Computed values

Cu2Mo3O12 [R-3c], bands: r2scan by constrained RPA (on r2SCAN's bands without spin) => cRPA Hubbard U for the frontier d bands 1.9 eV, Hund's exchange J$_H$ of the frontier d bands from constrained RPA 0.29 eV, U_cRPA/W for the frontier d states 3.66, ion-to-ion electron-transfer cost over the orbitals' spread due to hopping 3.65